Simulation summary

Within r²SCAN + spin-orbit coupling, Al₃CoRu₂ in #123 is found to have a magnetic anisotropy energy (MAE) of 0.050 meV per magnetic atom.